## monoclinic hafnium oxide, H interstitial, charge 0, spin 1/2, about C1 symmetry, nucleus: O with 4 Hf at 2.14 to 2.26 Å, 2.47 Å from the atom with the most spin
HSE06 results
remark: this charge is never the stable one
isotropic ¹⁷O hyperfine coupling a: -8.26 MHz
axial ¹⁷O hyperfine coupling b (A∥ = a + 2b): -4.41 MHz
net spin on the atom (in its Voronoi cell): 0.024 electrons
net s spin on the atom (in its PAW sphere): 0.001 electrons
net p spin on the atom (in its PAW sphere): 0.020 electrons

## α-quartz silica, C–vacancy complex (C_Si–V_O), charge +1, spin 1/2, about C1 symmetry, nucleus: O with 1 C at 1.28 Å and 1 Si at 1.71 Å, 4.05 Å from the atom with the most spin
DD-PBE0 on HSE06 geometries results
remark: this charge is never the stable one
isotropic ¹⁷O hyperfine coupling a: -3.29 MHz
axial ¹⁷O hyperfine coupling b (A∥ = a + 2b): -0.49 MHz
quadrupole coupling eQVzz/h of ¹⁷O: -9.45 MHz
net spin on the atom (in its Voronoi cell): 0.008 electrons